DFT results

At the r²SCAN level, Y2O2(O2) (P31m) shows a total magnetic moment per atom of 0.00 μ_B/atom.
According to r²SCAN+rVV10, cubic NbN(100) on a trigonal PtSe₂(0001) substrate has a work of separation of 1.30 J m-2, a shortest interatomic distance across the interface of 2.72 angstrom and a contact potential of -1.88 eV.